First-principles data

Formula  Space group  System  Method  Remark  Result
yttrium monoselenide  Fm-3m  with the lattice vectors of YPo  HSE06  without LO-TO splitting  highest zone-center phonon frequency 99 cm-1
WAl5  R32  -2% (10-10) biaxial strain  PBEsol  -  density of states within about 0.2 eV of the Fermi level 0.248 states/eV per atom; energy relative to the unstrained cell 11.48 meV/atom; mean in-plane stress, positive in tension -6.078 GPa
Rb2AuBi  Cmcm  -  HSE06  -  computed smallest direct gap 1.489 eV
Cd4Sn4Se7Te  Pmm2  with the lattice vectors of Cd4Zn4Se7Te  LDA  -  computed band gap 0.00 eV